Calculations on HgCd3S2Se2 [P3m1] with SevenNet-l3i5+D3(BJ) (machine-learned potential) (remark: without LO-TO splitting) yield a highest-frequency Γ mode without LO–TO splitting of 277 1/cm.

With SevenNet-l3i5 (machine-learned potential), we obtain for Mn3CoNi8 [P4/mmm] (remark: without LO-TO splitting) a highest-frequency Γ mode without LO–TO splitting of 285 1/cm.